## As7 Ga8 Ge1 [P-4m2], far pair
PBEsol results
remark: doubtful
defect–defect interaction energy (negative if attractive): 0.223 eV